MnRuPtAl in F-43m / PBEsol / density 11.58 g/cm³ / mean distance to the nearest neighbour 2.601 Å / lattice constant a 6.007 Å / mean distance from the Pt site to its 8 nearest neighbours 2.601 Å
Ti3Ru in Fm-3m / r2SCAN / density 6.459 g/cm³ / mean distance to the nearest neighbour 2.734 Å / lattice constant a 6.313 Å / shortest distance from Ru to another atom 2.734 Å
Co3Cd2B2 in Cmmm / r2SCAN / density 8.463 g/cm³ / mean distance to the nearest neighbour 2.246 Å / lattice constant a 2.956 Å / lattice constant b 19.96 Å / lattice constant c 2.814 Å / mean distance from the Cd site to its 14 nearest neighbours 2.902 Å
NbWCuAl3 in R3m / r2SCAN / density 8.090 g/cm³ / mean distance to the nearest neighbour 2.571 Å / lattice constant a 5.065 Å / lattice constant c 11.68 Å / mean distance from the W site to its 16 nearest neighbours 2.944 Å
Ge3TiO8 in Pmmm / r2SCAN / density 5.647 g/cm³ / mean distance to the nearest neighbour 1.893 Å / lattice constant a 2.889 Å / lattice constant b 6.321 Å / lattice constant c 6.339 Å / mean distance from the Ti site to its 6 nearest neighbours 1.937 Å
TaNbPt in Fmmm / r2SCAN / density 14.71 g/cm³ / mean distance to the nearest neighbour 2.685 Å / lattice constant a 5.183 Å / lattice constant b 8.968 Å / lattice constant c 9.110 Å / mean distance from the Pt site to its 10 nearest neighbours 2.716 Å
Ba3SSe2 in Immm / r2SCAN / density 4.697 g/cm³ / mean distance to the nearest neighbour 3.261 Å / lattice constant a 4.643 Å / lattice constant b 6.577 Å / lattice constant c 13.94 Å / mean distance from the Ba site to its 6 nearest neighbours 3.286 Å
Ba2N in P4/nmm / r2SCAN / density 3.526 g/cm³ / mean distance to the nearest neighbour 2.467 Å / lattice constant a 5.124 Å / lattice constant c 10.35 Å / mean distance from the N site to its 5 nearest neighbours 2.694 Å
K2CdSnO4 in I-4 / r2SCAN / density 4.301 g/cm³ / mean distance to the nearest neighbour 2.179 Å / lattice constant a 6.068 Å / lattice constant c 7.830 Å / mean distance from the Sn site to its 4 nearest neighbours 1.965 Å
Be4Zn4S5Se3 in R3m / r2SCAN / density 3.988 g/cm³ / mean distance to the nearest neighbour 2.224 Å / lattice constant a 3.703 Å / lattice constant c 73.07 Å / mean distance from the Be site to its 4 nearest neighbours 2.225 Å
barium metaantimonate (BaSb2O6) in P4/mmm / r2SCAN / density 6.293 g/cm³ / mean distance to the nearest neighbour 2.058 Å / lattice constant a 3.948 Å / lattice constant c 8.075 Å / mean distance from the Sb site to its 6 nearest neighbours 1.997 Å
cadmium monoxide (CdO) in P42/mnm / r2SCAN / density 6.196 g/cm³ / mean distance to the nearest neighbour 2.173 Å / lattice constant a 6.118 Å / lattice constant c 3.678 Å / mean distance from the Cd site to its 4 nearest neighbours 2.207 Å [experimental value: CdO (Fm-3m): density 8.15 g/cm³ (293 K, crystalline)]
CaCoS2O8 in C2/m / HSE06 / density 3.197 g/cm³ / mean distance to the nearest neighbour 1.588 Å / lattice constant a 8.107 Å / lattice constant b 5.238 Å / lattice constant c 7.127 Å / β of the conventional cell 92.40 °
RuAl3 in C2/c / r2SCAN / density 5.074 g/cm³ / mean distance to the nearest neighbour 2.554 Å / lattice constant a 5.203 Å / lattice constant b 11.48 Å / lattice constant c 4.716 Å / β of the conventional cell 122.2 °
HfVAl2 in P4/mmm / r2SCAN / density 7.208 g/cm³ / mean distance to the nearest neighbour 2.763 Å / lattice constant a 2.839 Å / lattice constant c 8.101 Å / mean distance from the Hf site to its 12 nearest neighbours 2.926 Å
Hg4BeSeTe4 in R3m / r2SCAN / density 7.342 g/cm³ / mean distance to the nearest neighbour 2.672 Å / lattice constant a 4.462 Å / lattice constant c 55.12 Å / mean distance from the Be site to its 4 nearest neighbours 2.601 Å
TiNi6P4 in P-6m2 / r2SCAN / density 6.849 g/cm³ / mean distance to the nearest neighbour 2.265 Å / lattice constant a 6.593 Å / lattice constant c 3.374 Å / mean distance from the Ti site to its 12 nearest neighbours 2.744 Å
ZrRhPdPt in Pmmm / r2SCAN / density 13.05 g/cm³ / mean distance to the nearest neighbour 2.793 Å / lattice constant a 3.939 Å / lattice constant b 3.962 Å / lattice constant c 4.042 Å / mean distance from the Pt site to its 12 nearest neighbours 2.815 Å
In2NbVO8 in P2 / r2SCAN / density 5.985 g/cm³ / mean distance to the nearest neighbour 1.897 Å / lattice constant a 4.809 Å / lattice constant b 5.729 Å / lattice constant c 5.052 Å / β of the conventional cell 91.64 °
CaIrRuSn2 in I-4m2 / r2SCAN / density 8.689 g/cm³ / mean distance to the nearest neighbour 2.761 Å / lattice constant a 4.453 Å / lattice constant c 11.00 Å / mean distance from the Sn site to its 5 nearest neighbours 2.643 Å
MgCd3S2Te2 in Fmm2 / r2SCAN / density 4.804 g/cm³ / mean distance to the nearest neighbour 2.596 Å / lattice constant a 8.751 Å / lattice constant b 8.770 Å / lattice constant c 12.27 Å / mean distance from Te to its 4 nearest neighbours 2.790 Å
OsO2 in Pa-3 / r2SCAN / density 12.56 g/cm³ / mean distance to the nearest neighbour 2.004 Å / lattice constant a 4.899 Å / mean distance from the Os site to its 6 nearest neighbours 2.004 Å [experimental value: OsO2 (phase not stated): density 11.4 g/cm³ (tetragonal)]
V6IrAl in Pm-3 / r2SCAN / density 8.080 g/cm³ / mean distance to the nearest neighbour 2.432 Å / lattice constant a 4.760 Å / mean distance from the V site to its 14 nearest neighbours 2.766 Å
Zr2PtAu in P4/mmm / PBEsol / density 13.03 g/cm³ / mean distance to the nearest neighbour 2.925 Å / lattice constant a 4.290 Å / lattice constant c 3.977 Å / mean distance from the Pt site to its 12 nearest neighbours 2.961 Å